Relaxed structures from a DFT study of an ordered monolayer of the sulfonic acid C18H38O3S (R-SO3H → RSO3* + H*, R = octadecyl, H* on a surface anion) on bare rutile SnO2(110)

They can include metastable forms, forms that only their symmetry keeps from distorting, and reference structures, such as a clean host or a free molecule. Many lattices were held, and may come from another functional. Learned potentials proposed many of the starting structures, and made any amorphous part.

A slab (36 C, 76 H, 38 O, 2 S and 16 Sn atoms), relaxed in rev-vdW-DF2 with the first 24 atoms held:
168
Lattice="5.2423 3.6658 0 -3.8451 5.4987 0 0 0 60" pbc="T T F"
O 0.697 4.582 1
O 3.318 6.415 1
Sn -0.614 3.666 2.164
Sn 2.007 5.498 2.164
O 0.594 1.937 2.285
O 3.216 3.77 2.285
O -1.823 5.394 2.286
O 0.799 7.226 2.286
Sn 2.619 1.833 2.57
Sn 5.24 3.666 2.57
O 0.697 4.582 3.616
O 3.318 6.415 3.616
O 2.619 1.833 4.556
O 5.24 3.666 4.556
Sn 0.696 4.582 5.634
Sn 3.317 6.415 5.634
O 0.139 2.589 5.745
O 2.76 4.421 5.745
O -1.367 4.743 5.744
O 1.254 6.576 5.744
Sn 1.308 0.917 5.898
Sn 3.93 2.749 5.898
O 2.619 1.833 7.166
O 5.24 3.666 7.166
O -1.914 2.746 7.776
O 0.697 4.572 7.777
Sn -0.613 3.664 9.12
Sn 2.009 5.499 9.091
O 0.565 1.98 9.205
O 3.187 3.814 9.206
O -1.79 5.348 9.183
O 0.831 7.183 9.174
Sn -1.223 7.329 9.247
Sn 1.398 9.161 9.249
O 0.702 4.608 10.454
O 3.292 6.42 10.457
O -1.198 7.309 11.301
O 1.41 9.131 11.31
O 0.143 2.581 12.414
Sn -1.91 2.745 12.543
Sn 0.7 4.568 12.535
O -1.362 4.737 12.521
O 2.751 4.44 12.636
Sn -2.533 6.414 12.645
Sn 0.089 8.241 12.617
O 1.278 6.547 12.701
O 2.613 1.866 13.9
O 5.208 3.689 13.917
O -1.552 2.842 14.678
O 0.502 4.262 14.653
H 2.623 2.035 14.956
H 5.066 3.713 14.952
S -0.807 3.973 15.389
O -1.619 5.141 15.588
O 2.672 2.324 16.303
O 4.718 3.716 16.385
H -0.009 2.269 16.78
C -0.284 3.32 16.963
S 3.473 3.305 17.078
H 0.63 3.892 17.195
O 2.672 4.421 17.561
H 2.941 6.681 17.666
C -1.368 3.464 18.034
H 0.697 6.991 18.113
H -1.563 4.534 18.227
C 0.166 7.873 18.506
H -1.757 6.937 18.756
H 0.889 8.511 19.043
H -0.497 1.765 19.05
C -0.943 2.739 19.324
C 2.817 1.997 19.373
H 2.308 2.92 19.705
H 2.333 5.639 19.715
H -0.142 3.311 19.834
H -0.134 5.731 20.256
C 3.132 6.148 20.283
C -0.636 6.66 20.586
H 2.709 7.11 20.633
H -2.593 5.779 20.819
H 4.004 4.36 21.139
H 0.107 7.209 21.198
C -1.848 6.312 21.444
C 3.501 5.282 21.494
H 1.556 4.364 21.712
H 1.498 1.747 21.772
H -0.994 2.14 22.123
H -0.987 4.54 22.331
C 2.293 4.891 22.351
C -1.508 5.46 22.66
H 1.78 5.806 22.705
H 1.784 8.214 22.836
H 3.158 3.095 23.203
H -0.784 6.003 23.301
C -2.734 5.081 23.484
C 2.634 4.006 23.553
H 0.69 3.067 23.723
H 0.593 0.502 23.819
H 3.356 4.534 24.207
H -1.875 3.299 24.355
C 1.409 3.6 24.378
C -2.403 4.211 24.693
H 0.881 4.51 24.722
H 0.893 6.95 24.85
H 2.263 1.807 25.246
H -1.686 4.748 25.346
C 1.61 7.482 25.506
C 1.736 2.719 25.586
H -0.212 1.785 25.747
H 1.084 8.395 25.846
H 2.452 3.251 26.244
C 0.505 2.318 26.403
H 2.468 5.694 26.367
H -0.023 3.231 26.743
C 1.941 6.605 26.71
H -0.008 5.682 26.868
H -2.493 6.023 27.275
H 2.661 7.137 27.365
C 0.714 6.206 27.526
C 0.829 1.44 27.614
H 4.118 4.183 27.778
H 0.192 7.118 27.876
H 1.548 1.97 28.269
C -0.402 1.045 28.433
H 1.563 4.405 28.37
C 1.046 5.318 28.723
H -0.923 1.959 28.777
H -0.91 4.408 28.886
H 1.842 8.412 29.293
H 1.772 5.84 29.376
C -0.18 4.923 29.543
C -0.076 0.162 29.638
H 3.212 2.911 29.807
H -0.693 5.836 29.902
H 0.648 0.688 30.293
H 0.659 3.109 30.374
C 3.94 3.431 30.461
C 0.15 4.024 30.734
H 3.424 4.343 30.818
H -1.801 3.105 30.906
H 0.945 7.122 31.295
H 0.884 4.537 31.387
C -1.076 3.633 31.557
C 0.431 8.034 31.654
H 2.32 1.622 31.843
H -1.594 4.549 31.899
H 1.163 8.553 32.304
H -0.231 1.837 32.421
C -0.785 7.633 32.49
C -0.746 2.756 32.764
H 2.551 3.044 32.863
H 2.534 5.528 32.937
H 0.078 5.821 33.286
H -0.018 3.283 33.412
C 3.269 6.042 33.589
C -0.431 6.725 33.669
H -2.4 5.811 33.892
H 2.766 6.963 33.94
H 0.311 7.237 34.31
H 4.079 4.227 34.441
C -1.639 6.318 34.509
C 3.584 5.151 34.792
H 1.724 1.698 34.967
H 1.588 4.286 34.977
H -1.353 5.629 35.321
H -0.924 1.996 35.441
C 2.34 4.793 35.605
H 1.863 5.697 36.02
H 2.581 4.124 36.446

A slab (36 C, 76 H, 38 O, 2 S and 16 Sn atoms), relaxed in rev-vdW-DF2 with the first 24 atoms held:
168
Lattice="-6.4663 3.6658 0 -5.2423 -3.6658 0 0 0 60" pbc="T T F"
O -7.167 -0.917 1
O -4.546 0.916 1
Sn -5.856 0 2.164
Sn -3.235 1.833 2.164
O -4.648 -1.729 2.285
O -9.686 -0.105 2.286
O -2.027 0.104 2.285
O -7.065 1.728 2.286
Sn -2.623 -1.833 2.57
Sn -0.002 0 2.57
O -7.167 -0.917 3.616
O -4.546 0.916 3.616
O -2.624 -1.833 4.556
O -0.003 0 4.556
Sn -7.167 -0.917 5.634
Sn -4.546 0.916 5.634
O -5.103 -1.077 5.745
O -9.231 -0.756 5.744
O -2.482 0.756 5.745
O -6.61 1.077 5.744
Sn -3.934 -2.749 5.898
Sn -1.313 -0.916 5.898
O -2.623 -1.833 7.166
O -0.002 0 7.166
O -7.169 -0.903 7.768
O -4.553 0.916 7.769
Sn -8.478 -1.83 9.075
Sn -5.859 0.004 9.106
Sn -2.628 -1.827 9.244
O -4.687 -1.681 9.174
O -9.659 -0.147 9.201
O -2.054 0.153 9.179
O -7.033 1.687 9.2
Sn -5.246 -3.661 9.264
O -7.182 -0.929 10.437
O -4.514 0.907 10.437
O -5.254 -3.635 11.337
O -2.655 -1.798 11.29
O -6.601 1.104 12.398
O -5.136 -1.074 12.513
Sn -7.192 -0.866 12.508
Sn -4.549 0.911 12.507
Sn -1.335 -0.91 12.636
O -9.238 -0.774 12.622
Sn -3.921 -2.725 12.669
O -2.49 0.811 12.693
O -9.058 1.828 13.927
O -6.415 3.572 13.984
O -4.874 0.753 14.619
O -7.019 -0.517 14.652
H -5.422 -3.191 14.77
H -8.923 1.73 15.206
S -5.669 -0.325 15.32
O -4.979 -1.594 15.464
O -8.723 1.593 16.33
O -2.869 0.308 16.582
H -6.394 1.334 16.81
C -5.942 0.343 16.932
S -2.101 -0.784 17.151
H -4.907 0.468 17.29
H -7.795 -0.656 17.395
O -7.152 3.173 17.365
H -6.361 -1.659 17.579
C -6.753 -0.645 17.755
H -4.482 -2.523 18.379
H -9.421 0.295 18.571
C -2.778 -1.219 18.777
C -10.011 1.142 18.957
H -3.4 -0.351 19.05
C -6.716 -0.381 19.263
H -1.894 -1.206 19.434
H -8.385 -1.706 19.539
H -7.225 0.566 19.52
H -5.669 -0.269 19.607
H -6.806 -2.473 19.674
C -7.371 -1.569 19.964
H -6.691 3.235 20.368
C -10.278 0.962 20.459
H -5.113 2.461 20.498
H -4.423 -1.856 20.827
C -10.95 -0.348 20.866
H -9.313 1.042 21
C -7.476 -1.53 21.484
H -3.869 0.727 21.533
H -2.275 -0.015 21.656
H -8.066 -0.654 21.811
H -6.47 -1.404 21.932
C -2.873 0.848 22.005
H -7.533 1.816 22.392
C -5.88 3.215 22.385
H -5.945 1.054 22.494
H -5.251 -3.255 22.745
H -10.131 -0.348 22.868
C -6.533 1.917 22.859
H -4.668 -0.649 23.477
C -3.028 0.76 23.519
H -3.076 -1.402 23.577
H -3.63 1.612 23.887
C -3.675 -0.553 23.959
H -2.035 0.862 24
H -8.323 0.426 24.395
C -6.677 1.83 24.381
H -6.732 -0.331 24.491
H -7.268 2.692 24.745
H -5.677 1.935 24.847
C -7.323 0.529 24.86
H -5.483 -2.08 25.422
C -3.834 -0.682 25.471
H -10.362 0.82 25.51
C -4.487 -1.994 25.899
H -4.428 0.168 25.854
H -2.84 -0.593 25.953
H -9.115 -0.968 26.379
C -7.463 0.43 26.381
H -7.527 -1.732 26.466
C -8.114 -0.874 26.846
H -6.463 0.526 26.848
H -8.051 1.289 26.755
C -4.638 -2.125 27.412
H -1.056 0.154 27.38
H -5.939 3.044 27.461
H -5.223 -1.269 27.799
C -5.298 -3.431 27.85
H -3.64 -2.043 27.887
C -8.255 -0.989 28.364
H -3.097 0.513 28.434
H -4.678 1.293 28.353
H -8.836 -0.129 28.747
H -7.255 -0.906 28.833
C -3.675 1.375 28.818
C -5.438 -3.554 29.366
H -1.866 -1.263 29.358
H -6.754 1.616 29.428
H -6.014 -2.692 29.753
H -10.902 0.19 29.832
C -7.327 2.479 29.817
H -5.492 -0.109 30.347
C -3.813 1.258 30.337
H -3.918 -0.905 30.41
H -4.384 2.124 30.721
C -4.483 -0.037 30.8
H -2.81 1.334 30.8
C -7.454 2.365 31.336
H -7.57 0.205 31.407
H -9.14 1.009 31.351
H -1.55 -0.43 31.723
C -8.129 1.076 31.8
H -6.447 2.434 31.791
C -4.601 -0.147 32.321
H -4.734 -2.307 32.406
H -6.297 -1.491 32.367
H -5.156 0.728 32.71
C -5.28 -1.43 32.801
H -3.59 -0.081 32.768
C -8.243 0.964 33.32
H -8.385 -1.21 33.413
H -9.954 -0.385 33.369
H -8.793 1.839 33.709
C -8.93 -0.323 33.772
H -7.232 1.023 33.765
C -5.374 -1.534 34.325
H -1.858 0.798 34.421
H -0.293 -0.042 34.451
H -5.912 -0.651 34.717
C -6.068 -2.81 34.802
H -4.357 -1.483 34.756
H -8.997 -0.39 34.87
H -6.116 -2.858 35.901

A slab (36 C, 76 H, 38 O, 2 S and 16 Sn atoms), relaxed in rev-vdW-DF2 with the first 24 atoms held:
168
Lattice="5.2423 3.6658 0 -3.8451 5.4987 0 0 0 60" pbc="T T F"
O 0.697 4.582 1
O 3.318 6.415 1
Sn -0.614 3.666 2.164
Sn 2.007 5.498 2.164
O 0.594 1.937 2.285
O 3.216 3.77 2.285
O -1.823 5.394 2.286
O 0.799 7.226 2.286
Sn 2.619 1.833 2.57
Sn 5.24 3.666 2.57
O 0.697 4.582 3.616
O 3.318 6.415 3.616
O 2.619 1.833 4.556
O 5.24 3.666 4.556
Sn 0.696 4.582 5.634
Sn 3.317 6.415 5.634
O 0.139 2.589 5.745
O 2.76 4.421 5.745
O -1.367 4.743 5.744
O 1.254 6.576 5.744
Sn 1.308 0.917 5.898
Sn 3.93 2.749 5.898
O 2.619 1.833 7.166
O 5.24 3.666 7.166
O -1.926 2.763 7.776
O 0.685 4.589 7.777
Sn -0.618 3.671 9.119
Sn 2.005 5.504 9.09
Sn 2.615 1.84 9.246
O 0.56 1.987 9.18
Sn 5.235 3.673 9.249
O 3.183 3.819 9.172
O -1.796 5.355 9.205
O 0.827 7.188 9.207
O 0.719 4.582 10.453
O 3.311 6.393 10.456
O 2.601 1.873 11.3
O 5.208 3.698 11.309
O -1.377 4.755 12.411
O 0.13 2.601 12.521
Sn -1.929 2.77 12.543
Sn 0.68 4.595 12.533
Sn 1.304 0.926 12.644
Sn 3.92 2.761 12.615
O 1.264 6.566 12.632
O 2.737 4.459 12.702
O -1.2 7.318 13.897
O 1.404 9.128 13.915
O -1.715 3.074 14.677
O 0.321 4.518 14.653
H -1.04 7.271 14.954
H 1.373 8.992 14.951
S -0.397 3.386 15.388
O 0.424 2.223 15.583
O -0.755 7.218 16.3
O 1.249 8.671 16.384
H -1.723 4.718 16.783
C -0.831 4.097 16.964
S 0.443 7.634 17.072
H 0.022 4.758 17.198
O 1.223 6.498 17.544
H 3.435 5.967 17.654
C -1.068 3.023 18.029
H 2.954 3.754 18.121
H -0.129 2.474 18.221
C 3.598 2.946 18.508
H 2.051 1.466 18.736
H 4.445 3.398 19.052
H -2.369 4.417 19.05
C -1.609 3.661 19.321
C -1.017 7.444 19.36
H 2.238 5.739 19.689
H -0.329 6.642 19.681
H -0.8 4.212 19.84
H 1.488 3.39 20.259
C 2.985 6.31 20.268
C 2.182 2.59 20.581
H 3.741 5.58 20.616
H 0.674 1.062 20.794
H 1.598 7.735 21.124
H 2.956 3.087 21.198
C 1.43 1.568 21.426
C 2.289 6.944 21.478
H 0.756 5.432 21.674
H -1.716 6.271 21.75
H -2.209 3.795 22.117
H 0.065 2.985 22.319
C 1.501 5.937 22.322
C 0.745 2.174 22.644
H 2.181 5.137 22.673
H 4.455 4.326 22.798
H 0.108 7.361 23.178
H 1.503 2.657 23.292
C -0.041 1.149 23.456
C 0.781 6.552 23.526
H -0.772 5.051 23.681
H -3.206 5.84 23.79
H 1.523 7.043 24.186
H -1.422 2.566 24.326
C -0.026 5.537 24.341
C -0.75 1.753 24.663
H 0.645 4.725 24.682
H 2.947 3.913 24.799
H -1.416 6.954 25.213
H -0.004 2.235 25.325
C 3.691 4.397 25.464
C -0.744 6.142 25.551
H -2.292 4.634 25.698
H 4.362 3.585 25.804
H 0.001 6.626 26.213
H 2.306 5.818 26.325
C -1.548 5.121 26.36
H -0.875 4.311 26.701
C 2.973 5.003 26.667
H 1.424 3.502 26.8
H 0.904 1.036 27.23
H 3.718 5.486 27.332
C 2.165 3.986 27.467
C -2.269 5.723 27.569
H 1.425 7.882 27.713
H 2.833 3.173 27.812
H -1.526 6.209 28.233
H 0.776 5.409 28.319
C -3.073 4.702 28.375
H -2.402 3.891 28.717
C 1.443 4.596 28.666
H -0.105 3.092 28.803
H 4.623 4.286 29.24
H 2.185 5.082 29.331
C 0.633 3.581 29.47
C 1.449 8.973 29.582
H -0.103 7.469 29.727
H 1.303 2.772 29.82
H -3.051 5.792 30.246
H -0.764 5.001 30.314
C 0.64 7.956 30.39
C -0.093 4.194 30.666
H 1.309 7.146 30.738
H -1.644 2.694 30.813
H 3.099 3.886 31.238
H 0.647 4.688 31.328
C -0.897 3.177 31.474
C 3.765 3.074 31.589
H 2.207 1.578 31.75
H -0.226 2.364 31.81
H 4.509 3.563 32.249
H -2.279 4.595 32.348
C 2.951 2.071 32.407
C -1.607 3.783 32.684
H 2.092 5.941 32.831
H -0.23 6.761 32.768
H 1.574 3.518 33.224
H -0.858 4.265 33.343
C 2.837 6.426 33.492
C 2.23 2.71 33.595
H 0.66 1.206 33.785
H 3.514 5.617 33.827
H 2.974 3.203 34.249
C 1.408 1.717 34.415
H 1.442 7.825 34.371
C 2.122 7.02 34.706
H 0.587 5.477 34.867
H -1.796 6.438 34.86
H 0.867 2.219 35.234
H -2.376 3.841 35.364
C 1.337 5.977 35.502
H 2.005 5.194 35.898
H 0.807 6.43 36.355

A slab (36 C, 76 H, 54 O, 2 S and 24 Sn atoms), relaxed in rev-vdW-DF2 with the first 36 atoms held:
192
Lattice="-9.0874 1.8329 0 1.2239 -7.3316 0 0 0 60" pbc="T T F"
O -0.701 -4.583 1
O -7.167 -0.917 1
O -4.546 0.916 1
Sn -2.011 -5.499 2.164
Sn 0.61 -3.666 2.164
Sn -5.856 0 2.164
O -5.841 -5.604 2.286
O -3.22 -3.771 2.286
O -7.269 -3.562 2.285
O -0.599 -1.938 2.286
O -4.648 -1.729 2.285
O -2.027 0.104 2.285
Sn -5.245 -3.666 2.57
Sn -2.623 -1.833 2.57
Sn -0.002 0 2.57
O -0.701 -4.583 3.616
O -7.167 -0.917 3.616
O -4.546 0.916 3.616
O -5.245 -3.666 4.556
O -2.624 -1.833 4.556
O -0.003 0 4.556
Sn -0.701 -4.582 5.634
Sn -7.167 -0.917 5.634
Sn -4.546 0.916 5.634
O -1.258 -6.576 5.745
O -2.765 -4.422 5.744
O -7.725 -2.91 5.745
O -0.144 -2.589 5.744
O -5.103 -1.077 5.745
O -6.61 1.077 5.744
Sn -6.555 -4.582 5.898
Sn -3.934 -2.749 5.898
Sn -1.313 -0.916 5.898
O -5.245 -3.666 7.166
O -2.623 -1.833 7.166
O -0.002 0 7.166
O -3.326 -6.403 7.768
O -0.7 -4.58 7.776
O -7.17 -0.917 7.768
Sn -2.009 -5.491 9.1
Sn 0.604 -3.664 9.094
Sn -5.856 0.003 9.083
O -5.813 -5.643 9.221
O -3.192 -3.815 9.186
O -7.301 -3.517 9.217
O -0.564 -1.979 9.17
Sn -2.625 -1.826 9.244
O -4.685 -1.682 9.17
O -2.058 0.16 9.165
Sn -5.242 -3.66 9.258
Sn -0.01 0 9.258
O -7.175 -0.921 10.429
O -4.533 0.906 10.428
O -0.696 -4.573 10.47
O -5.242 -3.616 11.336
O -2.601 -1.828 11.273
O -0.066 0.012 11.328
O -2.801 -4.445 12.54
O -5.122 -1.062 12.477
Sn -7.165 -0.885 12.49
Sn -4.549 0.912 12.495
O -6.615 1.108 12.469
O -1.274 -6.527 12.641
Sn -6.577 -4.562 12.579
Sn -0.734 -4.538 12.559
O -0.108 -2.573 12.615
O -7.745 -2.869 12.688
Sn -3.888 -2.706 12.677
Sn -1.364 -0.925 12.708
O -5.255 -3.685 14.002
O -2.645 -1.813 13.961
O -9.013 1.792 13.975
O -1.003 -4.446 14.646
O -6.854 -0.74 14.637
O -4.857 0.788 14.626
H 0.998 -6.736 14.726
H -5.627 -3.125 14.722
S -5.724 -0.119 15.456
O 0.857 -5.62 15.762
H -7.392 1.412 15.941
S -0.452 -4.951 15.968
H -8.582 -1.024 16.149
O -5 -1.143 16.167
H -4.039 -4.654 16.498
H -1.994 -2.462 16.546
C -6.597 0.976 16.568
O -1.435 -5.727 16.681
C -0.086 -3.455 16.858
C -4.554 -5.268 17.256
H -0.405 -0.733 17.279
H -7.063 0.294 17.299
H -6.326 -4.044 17.419
C -1.304 -2.698 17.376
H 0.569 -3.779 17.686
H -3.769 -5.714 17.889
H -4.329 -2.601 18.017
C -5.519 -4.407 18.083
H -1.849 -3.331 18.098
C -0.824 -1.407 18.05
H -2.718 -0.377 18.145
H 0.41 -6.116 18.673
H -6.682 -2.039 18.701
H 0.01 -1.649 18.741
H -6.017 -5.038 18.845
C -4.872 -3.202 18.766
C -1.893 -0.645 18.827
H -4.858 -0.445 19.309
H -1.918 -5.564 19.448
C -0.091 -6.71 19.46
H -4.125 -3.543 19.508
C -5.919 -2.323 19.454
H -2.319 -1.297 19.614
H -0.043 -3.967 19.963
C -5.361 -1.049 20.088
H -7.223 0.06 20.061
H 0.705 -6.99 20.179
C -1.122 -5.835 20.169
H -6.456 -2.915 20.221
H -4.156 -5.646 20.624
C -0.522 -4.561 20.766
H -2.358 -3.422 20.799
H -4.573 -1.316 20.819
C -6.426 -0.202 20.787
H -1.616 -6.418 20.97
H -0.476 -1.818 21.289
H -6.5 -5.133 21.416
C -5.87 1.079 21.41
H 0.295 -4.833 21.463
C -1.542 -3.692 21.498
H -6.923 -0.808 21.57
H -4.636 -3.521 21.948
C -5.694 -5.402 22.128
C -0.949 -2.415 22.093
H -2.799 -1.297 22.127
H -5.068 0.813 22.126
H -2.019 -4.285 22.302
H 0.287 -7.003 22.619
C -5.117 -4.125 22.741
H -6.965 -3.002 22.77
H -0.131 -2.682 22.792
C -1.98 -1.557 22.827
H -7.403 1.327 22.919
H -5.087 -1.392 23.276
H -4.305 -4.396 23.446
C -1.403 -0.273 23.422
H -2.036 -6.496 23.456
C -6.151 -3.269 23.472
H -2.45 -2.157 23.63
H -0.174 -4.872 23.966
C -5.567 -1.991 24.075
H -7.411 -0.861 24.097
H -0.583 -0.532 24.12
C -1.218 -6.759 24.157
H -6.627 -3.869 24.271
H -5.56 0.759 24.625
C -0.644 -5.479 24.764
H -2.493 -4.357 24.808
H -4.754 -2.259 24.779
C -6.601 -1.133 24.803
H -2.913 -0.034 24.954
H -0.618 -2.754 25.331
C -6.024 0.142 25.419
H 0.175 -5.745 25.461
C -1.677 -4.633 25.506
H -7.891 1.228 25.47
H -7.084 -1.735 25.596
H -4.819 -4.459 25.998
C -1.093 -3.363 26.124
H -5.204 -0.126 26.113
H -2.947 -2.249 26.168
C -7.068 0.971 26.166
H -2.151 -5.243 26.298
H -1.084 -0.633 26.65
C -5.297 -5.074 26.785
H -7.17 -4 26.766
H -0.278 -3.638 26.823
C -2.126 -2.512 26.864
H -7.527 0.349 26.958
H -5.354 -2.315 27.333
H -4.492 -5.323 27.505
C -6.369 -4.241 27.491
C -1.543 -1.23 27.458
H -3.4 -0.087 27.529
H -2.593 -3.115 27.667
C -5.829 -2.948 28.101
H -0.717 -1.493 28.146
C -2.575 -0.382 28.199
H -6.849 -4.853 28.277
H -0.903 -6.791 28.602
H -6.63 -2.356 28.574
H -5.069 -3.159 28.87
H -3.018 -0.938 29.042

A slab (36 C, 76 H, 54 O, 2 S and 24 Sn atoms), relaxed in rev-vdW-DF2 with the first 36 atoms held:
192
Lattice="7.8635 5.4987 0 -3.8451 5.4987 0 0 0 60" pbc="T T F"
O 0.697 4.582 1
O 3.318 6.415 1
O 5.939 8.248 1
Sn -0.614 3.666 2.164
Sn 2.007 5.498 2.164
Sn 4.628 7.331 2.164
O 0.594 1.937 2.285
O 3.216 3.77 2.285
O -1.823 5.394 2.286
O 5.837 5.603 2.285
O 0.799 7.226 2.286
O 3.42 9.059 2.286
Sn 2.619 1.833 2.57
Sn 5.24 3.666 2.57
Sn 7.861 5.499 2.57
O 0.697 4.582 3.616
O 3.318 6.415 3.616
O 5.939 8.248 3.616
O 2.619 1.833 4.556
O 5.24 3.666 4.556
O 7.861 5.499 4.556
Sn 0.696 4.582 5.634
Sn 3.317 6.415 5.634
Sn 5.939 8.248 5.634
O 0.139 2.589 5.745
O 2.76 4.421 5.745
O -1.367 4.743 5.744
O 5.381 6.254 5.745
O 1.254 6.576 5.744
O 3.875 8.409 5.744
Sn 1.308 0.917 5.898
Sn 3.929 2.749 5.898
Sn 6.551 4.582 5.898
O 2.619 1.833 7.166
O 5.24 3.666 7.166
O 7.861 5.499 7.166
O -1.932 2.765 7.771
O 0.683 4.598 7.777
O 3.306 6.427 7.771
Sn -0.615 3.672 9.09
O 3.167 3.815 9.141
Sn 2 5.5 9.105
Sn 4.623 7.34 9.093
O 0.564 1.987 9.189
Sn 5.229 3.678 9.235
O -1.796 5.357 9.233
O 5.808 5.663 9.155
O 0.824 7.181 9.195
O 3.451 9.025 9.193
Sn 2.618 1.842 9.264
Sn 7.854 5.508 9.253
O -1.897 2.746 10.44
O 3.34 6.381 10.43
O 0.686 4.561 10.469
O 2.602 1.893 11.344
O 5.176 3.724 11.254
O 7.826 5.55 11.334
O 3.855 8.412 12.33
Sn 3.314 6.427 12.505
O 1.259 6.582 12.491
Sn 5.893 8.275 12.502
Sn 1.294 0.953 12.623
O 2.745 4.455 12.582
Sn 0.696 4.598 12.551
Sn 6.496 4.555 12.626
O 5.395 6.299 12.596
O 0.075 2.613 12.736
Sn 3.97 2.795 12.704
O -1.377 4.744 12.674
O 1.433 9.166 13.948
O 2.566 1.888 13.975
O 4.051 10.943 13.993
O 0.955 4.854 14.621
O 3.475 6.606 14.633
H 4.509 10.263 14.551
O 5.242 8.369 14.657
H -1.026 6.831 14.8
H 6.361 6.087 15.366
S 4.444 7.387 15.505
S 0.163 4.759 15.916
O -0.869 5.817 15.959
C 5.594 6.177 16.148
O -0.315 3.42 16.158
H 5.028 5.23 16.171
H 3.037 3.987 16.364
O 3.753 8.049 16.579
H -3.627 5.605 16.83
H 1.833 6.127 16.853
C 1.392 5.159 17.142
C 2.423 4.042 17.282
H 1.901 3.072 17.368
H -1.255 2.055 17.488
C 6.242 6.52 17.493
C 7.404 5.539 17.703
H 3.169 10.006 17.702
H 1.119 8.555 17.791
H 0.81 5.298 18.07
H -1.833 4.579 18.164
H 5.501 6.433 18.306
H 3.821 5.232 18.437
C 3.307 4.256 18.509
C 4.331 3.14 18.696
H -0.049 7.671 18.784
H 0.887 1.242 18.907
C -3.458 5.754 18.958
C -2.409 4.646 19.105
H 3.003 7.609 19.228
H 4.937 9.17 19.202
H 2.668 4.323 19.411
H 0.129 3.568 19.486
H 5.761 4.307 19.823
H 7.606 5.783 19.86
C 1.372 8.847 19.922
C 2.379 7.719 20.137
H -0.9 5.786 20.165
C -1.448 4.829 20.28
H 1.835 6.759 20.254
C -0.446 3.682 20.427
H -0.998 2.73 20.549
H 4.9 6.693 20.645
H 4.582 3.454 20.824
H 2.098 2.577 20.85
H -2.024 4.93 21.222
H 3.822 8.897 21.238
C 3.28 7.938 21.351
H 1.085 4.807 21.471
C 0.521 3.861 21.6
C 4.288 6.81 21.561
H 3.747 5.85 21.685
C 1.506 2.705 21.777
H 0.943 1.76 21.904
H 6.815 5.773 22.032
H 0.193 7.106 22.239
H 2.657 8.051 22.26
H -0.062 3.988 22.534
H 5.755 7.986 22.633
H 3.017 3.842 22.833
C 5.211 7.03 22.758
C 2.454 2.896 22.963
C 6.214 5.896 22.955
H 5.668 4.94 23.084
C -0.405 7.243 23.161
H -0.966 6.298 23.297
H -2.948 4.858 23.409
H 2.121 6.163 23.635
H 4.603 7.149 23.676
H 1.858 3.03 23.888
H -0.162 1.561 24.015
C 7.152 6.106 24.142
H 1.093 8.398 24.214
C 0.534 7.451 24.35
C 4.305 10.463 24.329
H 3.753 9.508 24.432
C 1.524 6.304 24.557
H 0.965 5.359 24.699
H -1.008 3.928 24.804
H 4.061 5.248 25.007
H 6.554 6.227 25.066
H -0.066 7.589 25.271
H -2.095 6.112 25.435
C -2.639 5.152 25.533
H 3.021 7.467 25.606
C -1.633 4.017 25.716
C 2.468 6.516 25.741
H 5.688 8.553 25.802
C 3.464 5.373 25.932
H 2.91 4.423 26.059
H 0.918 3.008 26.198
H 6 4.319 26.362
H -3.252 5.246 26.45
H 1.875 6.644 26.669
C -0.73 4.202 26.935
H -0.205 5.174 26.857
H 4.961 6.523 26.996
C 0.298 3.087 27.114
C 4.408 5.569 27.118
H -0.225 2.115 27.206
C 5.405 4.422 27.289
H 4.849 3.473 27.395
H 2.862 2.065 27.601
H -1.358 4.27 27.845
H 3.815 5.682 28.047
H 1.731 4.262 28.223
C 1.209 3.292 28.325
H 6.915 5.54 28.403
C 2.231 2.17 28.501
C 6.34 4.602 28.484
H 3.217 9.271 28.562
H -2.112 6.699 28.664
H 0.587 3.376 29.235
H 2.898 2.355 29.357
H 5.772 4.643 29.428
